Simulation summary

r2SCAN+rVV10 gives NaAsSe2 (#6) a mass density of 4.29 g/cc, a formation energy with respect to competing phases of 21 meV/atom and a crystal binding energy relative to isolated atoms of 3.02 eV per atom.

DFT-r2SCAN gives Ca2Pt2Sb (#15) a mass density of 8.82 g/cc, a formation energy with respect to competing phases of 22 meV/atom, a crystal binding energy relative to isolated atoms of 4.69 eV per atom and an electronic DOS g(EF) of 0.39 per eV per atom.